At the PBEsol level, AgMnInTe₃ (silver manganese indium telluride) in Cm (parallel spin alignment) shows a volume of 31.9 Å³ per atom.

According to LDA, Zn₂CuGaSe₄ (zinc copper gallium selenide) in Pmm2 has a volume of 22.1 Å³ per atom.

At the PBEsol level, PtFe₁₅ intermetallic in Pm3̄m (ε_[001] = +1%, uniaxial) shows a volume of 11.4 Å³ per atom.

At the r²SCAN level, Lu₆O₆SeS₂ in P3̄1m shows a volume of 15.8 Å³ per atom.